Simulation summary

Ta2TiGeSi5 in C2
functional: DFT (r2SCAN)
mean distance from the Ti site to its 10 nearest neighbours: 2.693 Å

Sr2Cu2TiSe5 in C2/m
functional: DFT (r2SCAN)
mean distance from the Ti site to its 10 nearest neighbours: 2.878 Å

monoclinic Ge3SiTi2 in Cm
functional: DFT (r2SCAN)
mean distance from the Ti site to its 10 nearest neighbours: 2.762 Å

monoclinic AgAu4Ti in C2/m
functional: DFT (PBEsol)
mean distance from the Ti site to its 10 nearest neighbours: 2.825 Å